| Crystal | System | Theory | Remark | Excess activation energy of vacancy-mediated hopping over Ta's own (hop barrier difference less vacancy binding) [eV] |
|---|---|---|---|---|
| substitutional Ge on the Ta site in amorphous Ni50Ta50 | averaged over the different sites | PBEsol on r2SCAN geometries | the same calculation in r2SCAN missed its lab check; a learned potential made the glass; only 2 sites gave a value; sites were chosen for an easy hop of the host's atom | 0.21 |